Calculated properties

Formula	Case	Theory	Remark	net growth per cycle (GPC) of Sc at 100 °C [atoms/nm²]	net growth per cycle (GPC) of Sc at 200 °C [atoms/nm²]	net growth per cycle (GPC) of Sc at 300 °C [atoms/nm²]	net growth per cycle (GPC) of Sc at 400 °C [atoms/nm²]
thermal ScBr3–SiH2I2 ALD of ScSi onto a ScSi(010) slab terminated by both Sc and Si (axes c < a < b)	doses: 10 Pa for 2 s then 100 Pa for 10 s, with 5 s purges	a mean-field microkinetic model on optB88-vdW//rev-vdW-DF2 (worse than guessing on published processes)	this model missed its lab check; the model has no silicide that is richer in Si; some by-products' volatility is assumed; no growth of ScSi; that may be false, as this functional puts deposition too far uphill	0.00	0.00	0.00	0.00